Computed values

## CH<sub>3</sub>N(CH<sub>2</sub>)CH<sub>3</sub>* → CH<sub>3</sub>N(CH)CH<sub>3</sub>* + H* on the Al-terminated Al<sub>3</sub>Ti(110) surface
harmonic transition-state theory on rev-vdW-DF2 results
remark: this method missed its lab check on barriers
log10 of the forward rate constant in s⁻¹ (200 °C): 4.5
log10 of the forward rate constant in s⁻¹ (300 °C): 6.0
log10 of the forward rate constant in s⁻¹ (400 °C): 7.1
log10 of the backward rate constant in s⁻¹ (300 °C, per site at unit coverages): 10.1

## amorphous In-Ga-Zn oxide (In:Ga:Zn = 2:1:3), Zn atom (bonded to 4 O at 1.93 to 2.05 Å), defect-free, quenched sample 2
r2SCAN with semicore states results
remark: such values missed their lab check; a learned potential made the glass
quadrupole coupling C_Q of ⁶⁷Zn: 9.5 MHz

## bare silicon (100) with p(2×2) dimer buckling, recoil ejection of Si from the surface, kick 50° from the outward normal at a random open azimuth to the Si atom, which has 3 Si-Si bonds to the surface and is outermost, 1.18 nm² cell at 0 K
RPBE on r2SCAN geometries results
remark: the same calculation in r2SCAN missed its lab check on differences between elements' cohesive energies
frozen-atom removal energy (to take neutral Si far away with every atom frozen): 5.76 eV

## OH-terminated amorphous InGaZnO<sub>4</sub> (6.9 OH nm⁻²), N atom (in C6H18HfN3; bonded to 2 C and Hf; one of 2 alike) of the adsorbed product of the step O-H* + Hf(NMe2)4 → O-Hf(NMe2)3* + HNMe2, 0.86 nm⁻² coverage
HSE06 ΔSCF on r2SCAN+rVV10 geometries results
remark: its lab check passed, but had no case like this; one small patch, and a learned potential made the glass; the surface is metastable, as it has a lower form; the product may have lower forms
core-level N 1s binding energy (from the vacuum level of the adsorbate-free surface, calibrated to one measured line): 402.42 eV

## RhSi (Pnma), antisite disorder, long-range order parameter 0.76, where 1 is ordered and 0 random
DFT-PBEsol results
remark: the lattice partly rebuilt itself on relaxing; a cell changed shape, which a film might not allow
density: 7.78 g/cm³
volume change from the perfect crystal with as many sites (uncertain by 0.5 points or more): 3.5 %

## Ta(NMe2)5 adsorbed on W(110), with half a layer of O in threefold hollows (2×1), molecular adsorbate, areal density 0.88 nm⁻²
r2SCAN+rVV10 results
shortest bond from adsorbate H to surface W: 2.21 Å
largest change in C-H bond length on adsorption: 0.057 Å
largest change in Ta-N bond length on adsorption: 0.052 Å
largest change in C-N bond length on adsorption: -0.030 Å

## Al2 Li1 Rh1 (No. 225)
DFT-PBEsol results
remark: not checked against measurements
ballistic conductance per area (across the (001) plane): 0.907 ×10¹⁵ S/m²
ballistic conductance per area (across the (110) plane): 0.890 ×10¹⁵ S/m²
ballistic conductance per area (across the (111) plane): 0.902 ×10¹⁵ S/m²
ballistic conductance per area (mean over all planes): 0.901 ×10¹⁵ S/m²

## vacancy-compensated Ba-doped ZrO<sub>2</sub> (monoclinic, P21/c) with 3.12% Ba on cation sites and 1.56% vacancies on O sites, +1% biaxial strain relative to the polar phase's (001) plane, lowest-energy orientation for this phase, one Zr<sub>31</sub>BaO<sub>63</sub> SQS cell
HSE06 on r2SCAN+rVV10 geometries results
remark: not checked against measurements
highest filled level relative to the polar Pca21 film's (aligned at the anions): -0.02 eV
lowest empty level relative to the polar Pca21 film's (aligned at the anions): 0.00 eV

## gaseous ReH3, name: rhenium trihydride
ωB97M-V//ωB97X-D3(BJ) results
remark: the ion may have a lower form
Re 5d share of the extra electron's orbital in the relaxed anion: 58 %
Re 6s share of the extra electron's orbital in the relaxed anion: 36 %
root-mean-square radius of the extra electron's orbital in the relaxed anion: 1.8 Å

## the transition state of the gas-phase protolysis SiHCl3 + HCl → SiCl4 + H2, singlet path
ωB97X-D3(BJ) results
H-H distance (forming bond): 0.94 Å
H-H Mayer bond order (forming bond): 0.41

## HfO<sub>2</sub> in space group Pca2₁ (No. 29), (001) epitaxial film, 0% biaxial strain, polarization reversal of 32 formula units along the lowest path found without constraints
HSE06 on r2SCAN+rVV10 geometries results
calculated band gap (at the transition state): 6.21 eV

## Mo1 Si2 (No. 139), germanium replacing molybdenum, rich limits from the elemental reference phases or the onset of spontaneous vacancy formation, neglecting secondary compound phases
optB86b-vdW on r2SCAN geometries results
remark: not checked against measurements; may not be converged with the cell's size
solution energy (Mo-rich, Ge from bulk Ge): 5.44 eV
solution energy (Si-rich, Ge from bulk Ge): 4.06 eV